Task: estimate the r2SCAN meta-GGA result for Hf as a dilute alloying solute in Cu₃Sn (P6₃/mmc) (remark: it replaces Sn; with a chemical potential of 0.0 eV for the replaced atom).
Answer: impurity solution energy relative to its pure element 0.04 eV

Q: What does r2SCAN meta-GGA give for the (310) facet of Sr₂Ag(AsO₄)₂ (C2/m) (terminated by 2 O over O, from the bulk band edges)?
A: The E_vac − E_CBM is 5.8 eV.

Q: What does r2SCAN meta-GGA give for La₃Mg₄Zn₄ (Immm)?
A: The atomic volume is 24 A^3/atom.

Task: estimate the r2SCAN meta-GGA result for the (100) surface of gamma-TiCu (P4/nmm) (ending in TiCu over TiCu).
Answer: electron work function 3.5 eV

Task: estimate the r2SCAN meta-GGA result for the (100) surface of Y3Cu3Sb4 (I-43d) (ending in half a plane of YCu over 2 Sb).
Answer: γ_avg 1.10 J m-2, energy of filled surface states above the top of the valence band 0.29 eV and average isotropic surface stress (positive = tensile) -0.2 N/m

Q: What does r2SCAN with HSE06 band edges give for a F dopant on a S site (F(S)) in beta-LaS₂ (Wyck. 4c, x/a = 0.1, y/b = 0.25, z/c = 0.66)?
A: The ZPL (h⁺ capture at q = -1) is 0.76 eV, the Franck-Condon shift dFC for capture of a hole by a center of charge -1 is 0.49 eV, the mean phonon energy ħω for hole capture at q = -1 is 19 meV, the S (Huang–Rhys, lower bound) for h⁺ capture at q = -1 is 25.1 and the classical activation energy for non-radiative capture of a hole by the defect with charge -1 is 0.04 eV.

Task: estimate the HSE06 hybrid DFT result for the (010) surface of ZrTi2O6 (Cm) (ending in ZrTi2O6 over ZrTi2O6, from the bulk band edges).
Answer: ionization potential (IP) 7.8 eV

Task: estimate the r2SCAN with HSE06 band edges result for interstitial Mg in Mg2NF (I41/amd) (remark: further charges may be stable).
Answer: photoluminescence linewidth at room temperature for recombination of a valence-band hole with the defect in charge state 0 0.58 eV